First-principles data

According to r2SCAN+rVV10, KGe3P3 [C2/m, No. 12] has a weighted surface energy of the Wulff shape of 0.39 J/m2, an area fraction of the dominant facet family in the Wulff shape of 31 %, a Wulff shape flatness of 1.12, a crystal elongation from the Wulff construction of 2.38, an equilibrium morphology sphericity of 0.81 and a ΔE_f (5 nm particle) of -0.143 eV atom⁻¹. According to r2SCAN+rVV10, HgZnGe2P4 [I-4] has a weighted surface energy of the Wulff shape of 0.91 J/m2, an area fraction of the dominant facet family in the Wulff shape of 29 %, a Wulff shape flatness of 1, a crystal elongation from the Wulff construction of 1.07, an equilibrium morphology sphericity of 0.96 and a ΔE_f (5 nm particle) of 0.015 eV atom⁻¹. At the r2SCAN level, vanadium(IV) oxide(M) shows a weighted surface energy of the Wulff shape of 0.41 J/m2, an area fraction of the dominant facet family in the Wulff shape of 84 %, a Wulff shape flatness of 1.06, a crystal elongation from the Wulff construction of 3.19, an equilibrium morphology sphericity of 0.72 and a ΔE_f (5 nm particle) of -2.582 eV atom⁻¹. According to rev-vdW-DF2, lead sulphide [P63/mmc, No. 194] has a weighted surface energy of the Wulff shape of 0.42 J/m2, an area fraction of the dominant facet family in the Wulff shape of 52 %, a Wulff shape flatness of 1, a crystal elongation from the Wulff construction of 1.06, an equilibrium morphology sphericity of 0.96 and a ΔE_f (5 nm particle) of -0.479 eV atom⁻¹. At the r2SCAN level, CaBeGe [P4/nmm] shows a weighted surface energy of the Wulff shape of 0.69 J/m2, an area fraction of the dominant facet family in the Wulff shape of 50 %, a Wulff shape flatness of 1.79, a crystal elongation from the Wulff construction of 1, an equilibrium morphology sphericity of 0.86 and a ΔE_f (5 nm particle) of -0.335 eV atom⁻¹. At the r2SCAN level, scandium orthoaluminate perovskite [Pnma, No. 62] shows a weighted surface energy of the Wulff shape of 1.77 J/m2, an area fraction of the dominant facet family in the Wulff shape of 55 %, a Wulff shape flatness of 1.09, a crystal elongation from the Wulff construction of 1.02, an equilibrium morphology sphericity of 0.94 and a ΔE_f (5 nm particle) of -3.438 eV atom⁻¹.